First-principles data

Q: What does PBEsol give for Ge2BiSbSe5 (space group Cm) (uniaxially strained by +0.5% along [100])?
A: The strain energy is 0.123 meV/atom and the longitudinal stress in uniaxial tension (+) or compression (−) is 0.306 GPa.

Q: What does vdW-DF2 give for chalcopyrite SnZnAs2 (space group I-42d) (uniaxially strained by -0.8% along [001])?
A: The strain energy is 0.262 meV/atom and the longitudinal stress in uniaxial tension (+) or compression (−) is -0.357 GPa.

Task: estimate the PBEsol result for InLaF6 (space group Fm-3m) (+1% biaxial strain parallel to (001)).
Answer: strain energy 2.598 meV/atom and mean in-plane stress σ_∥ (positive = tensile) 1.916 GPa

Q: What does PET-MAD-S 1.6+D3(BJ) (machine-learned potential) give for InSiS3 (space group P-31m) (-1% biaxial strain parallel to (0001))?
A: The strain energy is 2.129 meV/atom and the mean in-plane stress σ_∥ (positive = tensile) is -1.606 GPa.